Crystal; Space group; Functional; Remark; Conduction-band effective mass [m_0]; experiment
Nb2O5; C2/m, no. 12; r2SCAN; doubtful: a label or description may not fit the structure that was computed; 0.76; Nb2O5 (phase not stated): electron mass 3 m_e (density-of-states)